## Ca<sub>2</sub>PtAuN [P4/mmm, No. 123], C-on-N substitution (C<sub>N</sub>), site fraction 1/8
EV93 results
density of states within about 0.4 eV of the Fermi energy: 0.410 states/eV per atom

## Ag<sub>5</sub>Se [P-62m, No. 189], (10-10) slab, film 17.5 angstroms in thickness
LDA results
work function: 5.30 eV

## Ti<sub>6</sub>AuGa<sub>5</sub> [Immm, No. 71], (001) slab, film 11.8 angstroms in thickness
PBEsol results
work function: 4.19 eV

## SrNiSi [P2<sub>1</sub>3, No. 198], (001) slab, film 9.4 angstroms in thickness
HSE06 results
work function: 3.09 eV

## ScAlCl<sub>6</sub> [R3, No. 146]
rev-vdW-DF2 results
calculated largest energy gap near the Fermi level: 3.637 eV
calculated gap between the highest occupied and lowest unoccupied levels: 3.637 eV

## TiCoSn [P63/mmc]
PBEsol results
formation energy per atom: -0.38 eV atom⁻¹

## Ag<sub>2</sub>HgGeSTe<sub>3</sub> [Cm, No. 8], P-on-S substitution (P<sub>S</sub>), site fraction 1/4
HSE06 results
remark: doubtful: it includes the strain energy of another functional's geometry
substitution energy E<sub>sub</sub>: 1.38 eV

## UOs<sub>3</sub>B<sub>2</sub> [P6/mmm, No. 191], neutral U-on-Os antisite (U<sub>Os</sub>), 36 atoms per supercell
PBEsol results
spin polarization near E<sub>F</sub>: 24.77 %